r2SCAN meta-GGA run on ordered CoGa0.5Al0.5 (space group P4/mmm) finished: permittivity at 633 nm (ε1) = 0.78
r2SCAN meta-GGA run on Pt5CdP (space group P4/mmm) finished: permittivity at 633 nm (ε1) = -0.83
r2SCAN meta-GGA run on Mn6Ni16As7 (space group Fm-3m) finished: permittivity at 633 nm (ε1) = -1.3
r2SCAN meta-GGA run on SmRh4B4 (space group P4_2/nmc) finished: permittivity at 633 nm (ε1) = 0.25
r2SCAN meta-GGA run on ScRu3Al2 (space group Cmmm) finished: permittivity at 633 nm (ε1) = -0.31